First-principles data

Crystal & Symmetry & System & Functional & Hole mass (harmonic mean over directions) [m_e] & lab value \\
\hline
anatase TiO2 & I41/amd & - & vdW-DF-cx & 1.415 & hole mass = 0.8 m_e (anatase) \\
Sn$_2$Pb$_2$SSe$_3$ & P3m1, no. 156 & external pressure of 3 GPa & LDA & 0.165 & - \\